## clean W(110) surface, reaction [C4H9S]* + WF6 → F* + [C4H9S]WF5* at a full inhibitor layer of butanethiol (bound by BuSH → C4H9S* + ½ H2; 6.1 per nm²), less one molecule per cell,, in-plane cell area 1.48 nm²
rev-vdW-DF2//r2SCAN+rVV10 results
remark: not checked against measurements; from a constrained structure, not a true saddle; the reference layer relaxed to a lower form
ΔE‡ relative to the separated reactants: -0.74 eV
Ea from the adsorbed state: 0.68 eV

## amorphous SiO2 with 4.1 OH/nm², reaction O-[C10H23Si]* + MoO2Cl2 → O-MoOCl2(O[C10H23Si])* at a full inhibitor layer of (dimethylamino)dimethyl(octyl)silane (bound by SiMe2(nOct)(NMe2) + H* → SiC10H23* + C2H7N; 2.8 per nm²), less one molecule per cell,, in-plane cell area 1.45 nm²
ωB97M-V//r2SCAN+rVV10 results
remark: not checked against measurements; one patch of a glass that a learned potential made; the reference layer relaxed to a lower form; the slab has a lower form
ΔE‡ relative to the separated reactants: 1.07 eV
Ea from the adsorbed state: 1.76 eV
adsorbed-product state energy with respect to the isolated reactants: -0.31 eV